## α-As2Te3 (C2/m), B atom occupying an As lattice site (B_As), Wyckoff position 4i, 6-fold coordinated by Te, average bond length 2.88 Å
r²SCAN+rVV10 results
remark: this charge state isn't settled
d_min(B–Te), q = 0: 2.26 angstrom
Δr(B) from the lattice site, q = 0: 1.09 angstrom

## the gas-phase dissociative ionization e⁻ + Sn(iPr)(NMe2)2 → Sn(iPr)(NMe2) + NMe2⁺ + 2 e⁻
B2GP-PLYP-D3(BJ)//ωB97X-D3(BJ) results
remark: not checked against measurements; a ground state's spin is unsure; the ion is taken intact, though it has a lower isomer
thermochemical threshold at 0 K: 9.90 eV

## SiMe3F adsorbed on Si0.5Ge0.5(100)-(2×1), with one H on each dimer atom, undissociated, 0.82 molecules/nm²
ωB97M-V//r²SCAN+rVV10 results
remark: not checked against measurements; one random arrangement of the alloy
adsorbate binding energy E_b (more negative = stronger binding): -0.42 eV

## layered hexagonal phase of Al0.75Sc0.25N with an yttrium cation fraction of 2.08%, constrained to stay flat, fully relaxed, single Al35Sc12YN48 SQS
PBEsol results
remark: not checked against measurements
a-axis length: 3.417 angstrom
c-axis lattice constant: 4.258 angstrom